PBEsol predicts that the Ruddlesden-Popper phase Ba3Zr2O7 ((001) film at -2% biaxial strain, space group Ccce, the ideal Ruddlesden-Popper cell's axes a ≤ b) (remark: the same calculation in PBEsol on the r2SCAN+rVV10 structure missed its lab check) has an optical dielectric constant ε_opt (E ∥ a) of 4.69, an ε∞ (E ∥ b) of 4.69 and a high-frequency dielectric constant along c of 4.73.